Calculated properties

Calculations on Na3RhH6 [Pnma, orthorhombic] with r²SCAN yield a vibrational frequency with the highest IR intensity of 1488 cm-1, an absolute infrared intensity of the most intense band of 2976 km/mol, a sum of infrared (IR) band intensities of 8744 km/mol and a maximum polar-mode LO frequency ω_LO of 2006 cm-1. With HSE06 with spin–orbit coupling, we obtain for free carriers (electrons) in CdIn4As4Se [R3m, rhombohedral] a thermoelectric power at 600 K and a carrier density of 1e+18 cm⁻³ of -188 uV/K and a thermoelectric power at 600 K and a carrier density of 1e+19 cm⁻³ of -72 uV/K. Calculations on lead sesquioxide [P21/c, monoclinic] (calculated at 300 K) with r²SCAN yield a lattice contribution to the thermal conductivity of 2.0 W/mK, an isotope-pure lattice thermal conductivity (LTC) of 2.0 W/mK, a lattice thermal conductivity at a grain size of 100 nm of 1.6 W/mK, a thermal diffusivity of the lattice of 0.87 mm²/s, a C_V per unit volume of 2.28 MJ/(m³ K) and a C_v-weighted anharmonic phonon linewidth as % of frequency of 3.6. Calculations on Mg4CdS5 [I-4m2] with r²SCAN yield a maximum polar-mode LO frequency ω_LO of 422 cm-1. Calculations on Ca2Ru7O18 [P-1] with r²SCAN yield a formation enthalpy of -1.45 eV atom⁻¹. With r2SCAN with spin–orbit coupling, we obtain for mobile holes (h⁺) in Ag2In2SeS3 [C2, monoclinic] (remark: The undoped crystal's own electrons and holes change the coefficient by 10 μV/K or more up to 10¹⁹ per cm³ at 900 K, and the second set's often at heavier doping and lower temperature too. Those values hang on the gap, and on giving electrons and holes the same relaxation time. r2SCAN usually makes a gap too narrow. HSE06 gives these bands a gap of 1.36 eV) a (PF/τ)_max (300 K, abs(S) ≥ 100 μV/K) of 8.3 ×10¹⁰ W/(m K² s). With HSE06 with spin–orbit coupling, we obtain for mobile holes (h⁺) in K3NaP2O6F2 [P-3m1, trigonal] a thermoelectric power at 300 K and a carrier density of 1e+18 cm⁻³ of 660 uV/K, a thermoelectric power at 300 K and a carrier density of 1e+19 cm⁻³ of 462 uV/K, a thermoelectric power at 300 K and a carrier density of 1e+20 cm⁻³ of 265 uV/K and a thermoelectric power at 300 K and a carrier density of 1e+21 cm⁻³ of 99 uV/K. Calculations on electrons in ZnInGaTeSe3 [P1] with r2SCAN with spin–orbit coupling yield a thermoelectric power at 300 K and a carrier density of 1e+18 cm⁻³ of -266 uV/K, a thermoelectric power at 300 K and a carrier density of 1e+19 cm⁻³ of -103 uV/K and a thermoelectric power at 300 K and a carrier density of 1e+20 cm⁻³ of -45 uV/K. Calculations on BaCu2HfS4 [I222] with r²SCAN (remark: signs depend on the cell's orientation) yield a second-harmonic generation coefficient d14 of -8.21 pm/V. With r²SCAN, we obtain for KGeON [Pca21, orthorhombic] a mean atomic volume of 15.2 A^3/atom. With r²SCAN, we obtain for SrLaAgSi3 [Fmmm, orthorhombic] a ħω_p,a of 3.1 eV, a Drude plasma frequency along b of 2.1 eV and a ħω_p,c of 3.3 eV. Calculations on holes in PtHg4 [Im-3m] with HSE06 with spin–orbit coupling yield a thermoelectric power at 900 K and a carrier density of 1e+18 cm⁻³ of 41 uV/K, a thermoelectric power at 900 K and a carrier density of 1e+19 cm⁻³ of 41 uV/K, a thermoelectric power at 900 K and a carrier density of 1e+20 cm⁻³ of 41 uV/K and a thermoelectric power at 900 K and a carrier density of 1e+21 cm⁻³ of 37 uV/K. With r²SCAN, we obtain for lanthanum calcium borate [C2, monoclinic] (remark: signs depend on the cell's orientation) a second-harmonic generation coefficient d16 of 1.24 pm/V, a second-harmonic generation coefficient d22 of -0.84 pm/V, a second-harmonic generation coefficient d23 of -0.37 pm/V and a second-harmonic generation coefficient d14 of -0.05 pm/V. With r²SCAN, we obtain for tantalum(V) oxide [Cm, monoclinic] an electron polaron coupling constant α of 4.17, an electron polaron binding energy of 330 meV, an electron polaron mass of 8.2 m₀, a Fröhlich coupling constant α for holes of 3.99, an E_b (hole polaron) of 311 meV and a polaron mass for holes of 6.9 m₀. Calculations on alpha-triphosphorus pentanitride [C2/c, monoclinic] with r²SCAN yield an electron polaron coupling constant α of 2.11, an electron polaron binding energy of 202 meV, a Fröhlich coupling constant α for holes of 1.91, an E_b (hole polaron) of 185 meV, a polaron mass for holes of 1.5 m₀ and an average LO phonon energy of 96 meV. Calculations on MgCdGe2As4 [I-4] with r2SCAN+rVV10 and r2SCAN yield a single-crystal elastic constant C16 of -1.0 GPa. With r²SCAN, we obtain for MnInHfS3 [Cmcm, orthorhombic] a F_vib(50 K) of 31 meV per atom, a F_vib(100 K) of 26 meV per atom, a F_vib(200 K) of 4 meV per atom, a F_vib(298 K) of -28 meV per atom, a F_vib(600 K) of -170 meV per atom and a F_vib(1000 K) of -417 meV per atom. With r2SCAN with spin–orbit coupling, we obtain for electrons in Zn2SiO4 [I-42m] a thermoelectric power at 300 K and a carrier density of 1e+18 cm⁻³ of -366 uV/K, a thermoelectric power at 300 K and a carrier density of 1e+19 cm⁻³ of -180 uV/K and a thermoelectric power at 300 K and a carrier density of 1e+20 cm⁻³ of -52 uV/K. Calculations on Sr2AgCuSe2F2 [P-4m2, tetragonal] with r2SCAN with spin–orbit coupling yield an undoped electrical conductivity over relaxation time along the a axis at 900 K of 0.00092 ×10¹⁸ per Ω m s and a c-axis electrical conductivity per relaxation time σ/τ of the undoped material at 900 K of 0.00048 ×10¹⁸ per Ω m s. With r2SCAN+rVV10, we obtain for Ba2YInSe5 [Cmc21, orthorhombic] (calculated at 300 K) a κ_ph ∥ a of 2.9 W/mK, a lattice contribution to the b-axis thermal conductivity of 0.99 W/mK and a lattice thermal conductivity along the c axis of 1.3 W/mK. Calculations on mobile holes (h⁺) in IrSiS [P21/c, monoclinic] with HSE06 with spin–orbit coupling yield a thermoelectric power at 900 K and a carrier density of 1e+18 cm⁻³ of 710 uV/K, a thermoelectric power at 900 K and a carrier density of 1e+19 cm⁻³ of 512 uV/K, a thermoelectric power at 900 K and a carrier density of 1e+20 cm⁻³ of 321 uV/K and a thermoelectric power at 900 K and a carrier density of 1e+21 cm⁻³ of 154 uV/K. With r²SCAN, we obtain for magnesium orthovanadate [Cmce, orthorhombic] a mass-specific heat capacity at 300 K of 0.775 J/(g K). Calculations on free carriers (electrons) in Pb2WO5 [C2/m, monoclinic] with HSE06 with spin–orbit coupling yield a thermoelectric power at 900 K and a carrier density of 1e+18 cm⁻³ of -654 uV/K, a thermoelectric power at 900 K and a carrier density of 1e+19 cm⁻³ of -456 uV/K, a thermoelectric power at 900 K and a carrier density of 1e+20 cm⁻³ of -260 uV/K and a thermoelectric power at 900 K and a carrier density of 1e+21 cm⁻³ of -78 uV/K. With r2SCAN+rVV10, we obtain for Ruddlesden-Popper Ba3Zr2S7 [P42/mnm, tetragonal] a per-axis rms displacement of Ba atoms from equilibrium at 0 K of 0.045 angstrom, a per-axis rms displacement of Zr atoms from equilibrium at 0 K of 0.039 angstrom and a per-axis rms displacement of S atoms from equilibrium at 0 K of 0.060 angstrom.